(Sr, W) co-doped monoclinic HfO2 (P21/c) with 6.25% Sr and 6.25% W on the cation sites, σ = 0, single SQS configuration, Hf28Sr2W2O64
functional: r2SCAN+rVV10
remark: not checked against measurements
energy referenced to the polar Pca21 structure: -23.9 meV per formula unit

amorphous HfO2 with 6.7 OH groups/nm², C atom (bonded to 2 H, N and C) of intact adsorbed HNEtMe, surface concentration Γ = 0.84 nm⁻²
functional: r2SCAN ΔSCF on r2SCAN+rVV10 geometries
remark: not checked against measurements; one small patch, and a learned potential made the glass
core-level C 1s binding-energy shift (relative to C bonded to 2 H, N and C in gaseous HNEtMe): -0.65 eV
initial-state part of the C 1s shift (relative to C bonded to 2 H, N and C in gaseous HNEtMe): 0.55 eV
final-state (screening) part of the C 1s shift (relative to C bonded to 2 H, N and C in gaseous HNEtMe): -1.20 eV